Calculated properties

According to B2GP-PLYP-D3(BJ)//ωB97X-D3(BJ), the gas-phase dissociative ionization e⁻ + ZnEt2(thf) → ZnEt(thf)⁺ + C2H5 + 2 e⁻ (thf: tetrahydrofuran) (remark: not checked against measurements) has a minimum energy thermochemically required for the reaction at 0 K of 7.63 eV. At the scalar-relativistic CCSD(T) level, an isolated system of one neutral krypton atom and one neutral bismuth atom (ΔE = E$_{pair}$ − ΣE_atom, lowest electronic state identified) (remark: not checked against measurements; lacks spin-orbit coupling, which matters here) shows an interaction energy ΔE$_{int}$ at 1.8 Å of 15.48 eV, an interaction energy ΔE$_{int}$ at 2 Å of 8.099 eV, an interaction energy ΔE$_{int}$ at 2.2 Å of 4.489 eV, an interaction energy ΔE$_{int}$ at 2.4 Å of 2.754 eV, an interaction energy ΔE$_{int}$ at 2.6 Å of 1.942 eV and an interaction energy ΔE$_{int}$ at 2.8 Å of 1.100 eV. At the ωB97M-V//ωB97X-D3(BJ) level, electron-impact ion-pair formation from gas-phase ZrHCl$_{3}$ giving ZrHCl$_{2}$⁺ and Cl⁻ (remark: not checked against measurements) shows a minimum energy thermochemically required for the reaction at 0 K of 9.14 eV. According to HISS, amorphous InGaZnO$_{4}$ (quenching rate = 3 K/ps) with one O atom replaced by F (first coordination shell of the O site before defect formation: Ga 1.85 Å, Zn 1.96 Å, In 2.16 Å, In 2.38 Å) (remark: a learned potential made the glass; not checked against measurements; one site in one model) has an energy of the oxygen vacancy filling reaction with half a molecule of F$_{2}$ (defect charge 0 unfilled and +1 filled, Fermi level at the conduction band minimum, negative if favoured) of -3.72 eV and an energy of the oxygen vacancy filling reaction with half a molecule of F$_{2}$ (defect charge +2 unfilled and +1 filled, Fermi level at the conduction band minimum, negative if favoured) of -5.98 eV. According to r2SCAN+rVV10, layered hexagonal (held flat) GaN with Yb on 4.17% of the cation sites (stress-free, one quasi-random Ga46Yb2N48 cell) (remark: not checked against measurements) has a cell length a of 3.329 Å and a lattice constant c of 4.697 Å. At the LAK on r2SCAN geometries level, a Ga atom (bonded to 5 O; to 4 O without the defect; 3.93 Å from the defect) at an O vacancy holding one H (charge -1; as H on metal; the missing O was bonded to 3 Ga; nearest metals Ga at 1.6 Å, Ga at 1.6 Å, Ga at 2.1 Å, Ga at 3.3 Å and Ga at 3.4 Å) in am-Ga$_{2}$O$_{3}$ (remark: such values missed their lab check; a learned potential made the glass; metals trap two of the electrons, and in HSE06 such forms are almost never as stable as charge +1) shows a ⁷¹Ga C_Q of -13.9 MHz. At the ωB97M-V//ωB97X-D3(BJ) level, the gas-phase dissociation WSCl3⁻ → WCl3⁻ + S (remark: not checked against measurements) shows a ΔE of dissociation at 0 K of 5.54 eV. At the PBEsol level, the band of the Al-O stretch of OH bonded to two Al (mixed with the motion of the slab's own bonds; one mode per cell) at the reacting site before the step O-HfCl3* + H2O → O-HfCl2(OH)* + HCl (earlier: HfCl4 binds at O-H and loses Cl as HCl) on hydroxylated α-Al$_{2}$O$_{3}$(0001) slab bearing 15.3 bridging OH per square nanometer of surface (A$_{cell}$ = 1.4 nm²) (remark: such values missed their lab check in r2SCAN+rVV10; less sure, as it couples to atoms that were held) shows a harm. freq. of 674 1/cm. According to G0W0 from r2SCAN + r2SCAN relaxation energies, Zr on Hf's site in HfSiO4 (I41/amd) (remark: less sure for a partly filled d or f shell; may be too deep; the host's gap may be too narrow; not converged with the cell's size; not checked against measurements) has a (-1/0) CTL above the VBM of 7.17 eV. According to optB88-vdW//rev-vdW-DF2, the surface step CH$_{3}$CH(C)NCHCNCCH$_{2}$* + O* → CH$_{3}$CH(C)NCHCNCCH* + OH* on the (111) face of nickel (remark: the same calculation in rev-vdW-DF2 missed its lab check) has an activation energy relative to the separately adsorbed reactants of 1.03 eV. At the r2SCAN+rVV10 level, the band of the rock of CH2 bonded to two C (mixed with the rock of CH3 bonded to C; one mode per cell) at the reacting site after the step O-H* + Ru(EtCp)(dmpd) → O-Ru(EtCp)* + Hdmpd (dmpd = 2,4-dimethylpentadienyl) on hydroxylated α-cristobalite SiO$_{2}$(101) (single silanols, 4.9 OH/nm²) (A$_{cell}$ = 1.6 nm²) (remark: not checked against measurements; the product may have lower forms) shows an out-of-plane IR intensity per cell of 4.1 km/mol. According to CCSD(T)//ωB97X-D3(BJ), dissociative electron ionisation of an isolated WF$_{2}$(OH) molecule giving neutral WF(OH), F⁺ and 2 outgoing electrons (remark: not checked against measurements; a ground state's spin is unsure) has a minimum energy thermochemically required for the reaction at 0 K of 22.59 eV. At the rev-vdW-DF2 level, the band of the Ga-F stretch of F bonded to Ga (6 modes per cell) on GaN(10-10), with one F on each top Ga and one H on each top N (A$_{cell}$ = 1.0 nm²) shows an intensity-weighted band centre (harmonic) of 631 1/cm. At the TASK on r2SCAN geometries level, P-doped 4H-SiC (P6₃mc, 3.0×10²¹ cm⁻³, 6.25% of Si sites substituted) (periodic neutral impurity centers of 3m symmetry, pseudo-cubic site with a first shell of 4 C, pristine r2SCAN lattice vectors, non-SOC calculation) (remark: not checked against measurements; another form is close in energy, and other methods may prefer it) shows a no. of mobile electrons per dopant atom of 1. At the ωB97M-V/C-PCM//B3LYP-D4 level, the oxidative attack of H$_{2}$O$_{2}$ on the Si–Ge bond of the SiH$_{2}$(OH)–Ge(GeH$_{3}$)$_{3}$ cluster model of SiGe in water (multistep oxidation in 1 M etchant with 3 extra explicit solvent waters) (remark: this method missed its lab check; the change with temperature is unreliable; ωB97M-V's barriers for Ge and SiGe are far above those from measured etch rates) shows a per-bond log10 TST rate (rate in s⁻¹) for 1 M etchant at T = 80 °C of -3.3. According to LAK on r2SCAN geometries, an O atom (neighbours In at 2.17 Å (which has 6 O), In at 2.19 Å (5 O), In at 2.25 Å (5 O), In at 2.41 Å (6 O); 1.79 Å from the defect) at an O vacancy (charge +2; the missing O was bonded to 4 In; nearest metals In at 2.1 Å, In at 2.2 Å, In at 2.3 Å, In at 2.3 Å and In at 3.4 Å) in amorphous In-Zn-O with In:Zn = 5:1 (remark: such values missed their lab check; a learned potential made the glass; includes a lasting rearrangement of the glass) has a ¹⁷O NMR quadrupolar coupling parameter C_Q of -3.16 MHz and an EFG tensor asymmetry of 0.65. At the HSE06 on r2SCAN+rVV10 geometries level, ZrO$_{2}$:Y (Pca2₁, 6.25% cation-site substitution, 1.56% of O sites vacant for charge balance) (Zr$_{30}$Y$_{2}$O$_{63}$ SQS (one configuration), (001) film strained biaxially by -3%, collective polarization reversal, anions crossing the cation planes, Pbcm-mediated) shows a computed electronic band gap (at the transition state) of 4.55 eV. At the ωB97M-V//ωB97X-D3(BJ) level, gaseous NHMe (name: methylaminyl radical) shows an anion relaxation energy (E$_{relaxed}$ − E$_{neutral}$ geometry) of -0.08 eV. At the r2SCAN level, O-vacancy-assisted migration of O-site S in bixbyite diindium trioxide (Ia$\bar{3}$) (path: the lowest for long-range travel, charge +2) (remark: a rival form or path lies close; not checked against measurements) shows a migration energy E$_{m}$ at ΔV/V$_{0}$ = -1.5% (hydrostatic) of 2.603 eV, a migration energy E$_{m}$ at ΔV/V$_{0}$ = +1.5% (hydrostatic) of 2.337 eV, a diffusion barrier with -2% equibiaxial strain applied in the (001) plane (most favourable orientation) of 2.860 eV, a diffusion barrier with +2% equibiaxial strain applied in the (001) plane (most favourable orientation) of 2.363 eV, a minimum hopping barrier among orientations at ε = -1% under uniaxial stress σ ∥ [110] of 2.540 eV and a minimum hopping barrier among orientations at ε = +1% under uniaxial stress σ ∥ [110] of 2.389 eV. According to rev-vdW-DF2, the reaction Ni(Me-amd)* → Ni* + Me-amd* on Si-terminated NiSi2(111) (Me-amd: N,N'-dimethylacetamidinate) (remark: a much lower path may exist) has a Ni-N separation at the saddle point for the dissociating bond of 2.53 Å, a modulus of the imaginary harmonic frequency of the transition structure on a rigid slab of 36 1/cm, a total net Bader charge of the adsorbed species in the TS geometry of -0.85 e and a ZPVE correction to the forward barrier height of -0.05 eV. At the harmonic transition-state theory on r2SCAN+rVV10//rev-vdW-DF2 level, on Mo(321), the step BHOC(CH$_{3}$)(CHC(CH$_{3}$)(O))(a) → acac(a) + BH(a) (acac: acetylacetonate) (remark: the same calculation in rev-vdW-DF2 missed its lab check on barriers) shows a log10 of the rate constant of the forward reaction in s⁻¹ at 200 °C of 9.0, a log10 of the rate constant of the forward reaction in s⁻¹ at 300 °C of 9.7, a log10 of the rate constant of the forward reaction in s⁻¹ at 400 °C of 10.1 and a log10(k$_{rev}$/s⁻¹) at 300 °C, per site at unit coverages of 5.4. According to PBEsol, a single molybdenum adatom supported on monolayer HfS$_{2}$ in the 1T phase (remark: the same calculation in r2SCAN+rVV10 missed its lab check on metal adatoms) has an energy change on adsorbing an isolated atom on the surface (negative if bound) of -4.633 eV. According to r2SCAN-D4//ωB97X-D3(BJ), dissociative electron ionisation of an isolated InF(NH$_{2}$) molecule into In(NH$_{2}$)⁺, atomic fluorine and 2 outgoing electrons (remark: not checked against measurements) has a minimum energy thermochemically required for the reaction at 0 K of 11.20 eV. According to PBEsol, diffusion of the Si vacancy in bulk MnP-type NiSi (remark: not checked against measurements) has a diffusion barrier of 0.95 eV. At the HSE06 level, Cr on W's site in 2H-WSe2 (P63/mmc) (remark: this method missed its lab check on levels) shows a spectral width of the emission at T = 300 K (h⁺ capture, initial q = -1) of 0.18 eV. According to r2SCAN ΔSCF on r2SCAN+rVV10 geometries, a C atom (bonded to H and 2 C, and to Ru of the surface; C-C 1.42 to 1.51 Å, C-surface Ru 2.17 Å) of intact adsorbed thiophene on Ru(0001) with a quarter monolayer of atomic oxygen adsorbed at hcp hollows in a (2×2) arrangement (surface coverage 0.99 nm⁻²) (remark: its lab check passed, but had no case like this; partly dissociated, with a bond stretched by over 18%; a bond of the surface opens) has a C 1s binding energy (referenced to the Fermi level, calibrated to one measured line) of 283.83 eV. At the r2SCAN with a full core hole level, an O atom (of a hydroxyl; neighbours Zn at 2.02 Å (which has 4 O), Ga at 2.14 Å (6 O), In at 2.28 Å (5 O); H at 0.972 Å; 0.97 Å from the defect) at interstitial H (charge +1; as a hydroxyl; nearest metals Zn at 2.4 Å, Zn at 2.5 Å, Ga at 2.6 Å, Zn at 2.7 Å and In at 2.7 Å) in amorphous In-Ga-Zn oxide (In:Ga:Zn = 1:3:2) (1 eV broadening, energy scale calibrated to ZnO's measured peak) (remark: not checked against measurements; a learned potential made the glass) shows a peak absorption cross section at the oxygen K edge (1st peak out of 3) of 1.27 Mb, an O K-edge absorption cross section at the 2nd of 3 peaks of 0.95 Mb and an O K-edge XAS peak height (absolute cross section, 3rd of 3 peaks) of 0.57 Mb. At the r2SCAN on r2SCAN+rVV10 geometries level, a C atom (in C2H3O2; bonded to 2 O and C) of reacted acetic acid (split into C2H3O2 (on Mg) and H (on O)) on clean MgO(100) surface (surface coverage 0.71 nm⁻²) (remark: other products may be lower) shows a Bader atomic charge q(C) in the electronic ground state of 1.67 e. At the r2SCAN-D4/SMD//B3LYP-D4 level, H$_{2}$SO$_{4}$-mediated Si–O bond scission in the SiO$_{2}$ model cluster Si(OSiH$_{3}$)$_{2}$(OH)-OSiH$_{3}$ in water (extra explicit H2O: 3, etchant: 1 mol/L, preassociated, mechanism: associative) (remark: this method missed its lab check; the change with temperature is unreliable) shows a log10 of the reaction rate per bond in 1/s from the Eyring equation at 80 °C with the preassociated etchant complex at 1 M of 0.7 and a log10 of the reaction rate per bond in 1/s from the Eyring equation at 160 °C with the preassociated etchant complex at 1 M of 1.0. According to r2SCAN+rVV10//rev-vdW-DF2, the SiF(CH$_{3}$)$_{3}$* fragmentation step giving SiF(CH$_{3}$)$_{2}$* + CH$_{3}$* on an Ir(111) slab (remark: not checked against measurements) has a reaction energy for separately adsorbed reactants and products of -1.03 eV. According to r2SCAN with semicore states, an In atom (bonded to 6 O at 2.07 to 2.33 Å) in amorphous phase of In-Ga-Zn-O with 10:1:1 cation stoichiometry (quenched, defect-free, sample ID 1) (remark: such values missed their lab check, which had only other elements; a learned potential made the glass) has a ¹¹⁵In quadrupolar coupling constant C_Q of 169 MHz. According to ωB97X-D3(BJ), gaseous [(CuH)2]⁻ (doublet, anion of: copper monohydride dimer) has a r(Cu-Cu) of 2.531 Å and a Cu-H distance (min.) of 1.555 Å.